DFT results

Q: What does r²SCAN give for W3Ta [P4/mmm]?
A: The electrons per atom (filled shells, Ta 5d) is 4.0, the band centre from the Fermi level (filled shells, Ta 5d) is -2.51 eV, the electrons per atom (filled shells, W 5d) is 4.9 and the band centre from the Fermi level (filled shells, W 5d) is -2.62 eV.

Task: estimate the r²SCAN shifted to the HSE06 gap result for SnCaS2 [Pmn21].
Answer: refractive index at 589 nm (along a) 4.23, refractive index at 589 nm (along b) 3.03 and refractive index at 589 nm (along c) 4.07

Q: What does r²SCAN give for Ti2FePt9 [P4/mmm]?
A: The sizes of spin moments (with spin-orbit coupling, Fe) is 3.63 μB.

Q: What does r²SCAN+rVV10 give for Bi2Na2RbFr3 [P3m1]?
A: The nearest neighbours (Na–Bi) is 3.38 Å, the nearest neighbours (Rb–Na) is 3.88 Å, the nearest neighbours (Fr–Bi) is 3.97 Å and the nearest neighbours (Fr–Na) is 3.97 Å.

Task: estimate the r²SCAN+rVV10 result for BaHfS3 (barium hafnium sulfide) [C2/m].
Answer: mean electron mass 0.34 m_e

Task: estimate the r²SCAN result for Sn3GaIr [C2/m].
Answer: states at Fermi level with spin-orbit coupling 0.32 per eV per atom

Q: What does r²SCAN give for SnLa6Ge2 [Immm]?
A: The states at the Fermi level per eV per atom of its element (La 5d) is 0.86, the states at the Fermi level per eV per atom of its element (La 4f) is 0.074, the states at the Fermi level per eV per atom of its element (Sn 5s) is 0.011, the states at the Fermi level per eV per atom of its element (Sn 5p) is 0.13, the states at the Fermi level per eV per atom of its element (Ge 4s) is 0.012 and the states at the Fermi level per eV per atom of its element (Ge 4p) is 0.15.

Task: estimate the r²SCAN result for Al3ZnTi6 [P21/m].
Answer: net moment 0.00 μB/atom

Q: What does r²SCAN give for Mg5Li3GeSb3 [R3m]?
A: The volume is 23.6 Å³/atom.

Task: estimate the r²SCAN result for BaZnAlSi2 [I-4m2].
Answer: field gradient Vzz (Ba) 4.75 ×10²¹ V/m², field gradient's asymmetry (Ba) 0.00, quadrupole coupling size (Ba) 27.1 MHz, highest NQR line (Ba) 13.6 MHz, field gradient Vzz (Zn) -1.09 ×10²¹ V/m² and field gradient's asymmetry (Zn) 0.00

Task: estimate the r²SCAN+rVV10 result for BaK2GeSe4 [I-42m].
Answer: electron density of states mass 0.51 m_e, effective density of conduction states at 300 K 9e+18 per cm³, distance to the next conduction band 1.55 eV, hole mass 1.2 m_e, hole density of states mass 1.3 m_e and effective density of valence states at 300 K 3.7e+19 per cm³

Q: What does r²SCAN shifted to the HSE06 gap + SOC give for LiFrPo [P4/nmm]?
A: The refractive index at long wavelengths is 2.41, the electronic permittivity is 5.80, the refractive index at 589 nm is 2.68, the birefringence at long wavelengths is 0.029, the birefringence at 589 nm is 0.040 and the onset of direct absorption at 1 per μm is 1.43 eV.

Q: What does r²SCAN+U give for UNaKF6 [P-3]?
A: The nearest neighbours (U–F) is 2.23 Å, the nearest neighbours (Na–F) is 2.26 Å and the nearest neighbours (K–F) is 2.67 Å.

Task: estimate the r²SCAN result for ZnVMg14 [Amm2].
Answer: theoretical band gap 0.00 eV

Task: estimate the r²SCAN+U shifted to the HSE06 gap result for Ni3Cs4O6 [P-1].
Answer: refractive index at 589 nm (at 31° from a) 1.82, refractive index at 589 nm (at 55° from b) 2.05 and refractive index at 589 nm (at 13° from c) 2.74

Q: What does r²SCAN+rVV10 give for As2SeS2 [P21/c]?
A: The gap slope with pressure is -88.5 meV/GPa, the theoretical gap slope with log volume is 1.42 eV, the theoretical least direct gap slope with log volume is 1.53 eV and the hydrostatic bulk modulus is 16.1 GPa.

Q: What does r²SCAN give for CaSnF6 [R-3]?
A: The distance to the next valence band is 0.00 eV.

Task: estimate the HSE06 result for Gd2GeB2O8 [Pbcn].
Answer: theoretical band gap 6.67 eV

Task: estimate the r²SCAN + SOC result for Na6HF5 [C2/m].
Answer: valence spin splitting 0.00 meV, valence spin splitting coefficient α 0.00 eV Å, conduction spin splitting 0.00 meV and conduction spin splitting coefficient α 0.00 eV Å

Q: What does r²SCAN+U give for SrVO(PO4) [C2/c]?
A: The energy above hull is 31 meV/atom and the density is 4.25 g/cm³.

Q: What does r²SCAN give for GaHfRu2 [P4/mmm]?
A: The interband ε2 (3 eV) is 21 and the interband ε2 (5 eV) is 11.

Q: What does r²SCAN give for AuRh2Mg8 [C2/m]?
A: The energy of formation is -0.37 eV/atom.

Q: What does r²SCAN+rVV10 give for La3YSb2 [Immm]?
A: The energy of formation is -1.04 eV/atom.

Q: What does r²SCAN+U+rVV10 give for CsPbVI6 [P1]?
A: The energy of formation is -0.87 eV/atom.